Ca2GeP2 in #36 by r2SCAN meta-GGA => upper limit on the intrinsic ferroelectric switching field Esw 28.7 MV/cm
BeGeN2 in #33 by r2SCAN meta-GGA => upper limit on the intrinsic ferroelectric switching field Esw 52.4 MV/cm